Ge4SSeTe2 in Pm, -2.4% biaxial strain in the (001) plane
functional: optB88-vdW
strain energy E_s: 8.721 meV atom⁻¹
average in-plane stress (tensile positive): -2.102 GPa

NbFeCoSi in F4̄3m, uniaxial [110] strain of +1.5%
functional: CHGNet 0.3.0 (machine-learned potential)
strain energy E_s: -0.225 meV atom⁻¹
uniaxial stress (tension positive): 0.490 GPa

SnGeSe2 in R-3m, -3% biaxial strain in the (11-20) plane
functional: DFT (PBE)
strain energy E_s: 17.04 meV atom⁻¹
average in-plane stress (tensile positive): -3.682 GPa

Ta₂WMo₂ in I4mm, biaxially strained by -0.75% in the (001) plane
functional: PET-OMat-S (machine-learned potential)
strain energy E_s: 2.438 meV atom⁻¹
average in-plane stress (tensile positive): -3.156 GPa

Ga₅AlN₆ in Cm, biaxially strained by +3% in the (100) plane
functional: PET-MAD-S 1.6 (machine-learned potential)
strain energy E_s: 23.89 meV atom⁻¹
average in-plane stress (tensile positive): 11.03 GPa

ordered In₀.₅Ga₀.₅Se₀.₅Te₀.₅ in Ima2, biaxially strained by +1.5% in the (001) plane
functional: DFT (PBE)
strain energy E_s: 1.738 meV atom⁻¹
average in-plane stress (tensile positive): 0.668 GPa

CoWP in Pnma, biaxially strained by -0.5% in the (001) plane
functional: SevenNet-l3i5 (machine-learned potential)
strain energy E_s: 0.573 meV atom⁻¹
average in-plane stress (tensile positive): -1.496 GPa

La₂TaSbO₈ in Cm, biaxially strained by +2% in the (010) plane
functional: r2SCAN meta-GGA
remark: doubtful: it includes the strain energy of another functional's geometry
strain energy E_s: 4.308 meV atom⁻¹

chalcopyrite MgSiN₂ in I4̄2d, uniaxial [001] strain of -1.6%
functional: vdW-DF-cx
remark: doubtful: it includes the strain energy of another functional's geometry
strain energy E_s: -0.524 meV atom⁻¹

SnGeO4 in Cmmm, +1% biaxial strain in the (001) plane, other dimensions held
functional: DFT (PBEsol)
strain energy E_s: 2.505 meV atom⁻¹
average in-plane stress (tensile positive): 4.113 GPa

Sr₂RuSnO₆ in C2/m, uniaxial [001] strain of +2%
functional: SevenNet-l3i5 (machine-learned potential)
strain energy E_s: 3.073 meV atom⁻¹
uniaxial stress (tension positive): 3.772 GPa

Ti₃Al in P6₃/mmc, biaxially strained by -2.25% in the (0001) plane
functional: MACE-MPA-0 (machine-learned potential)
strain energy E_s: 15.38 meV atom⁻¹
average in-plane stress (tensile positive): -6.813 GPa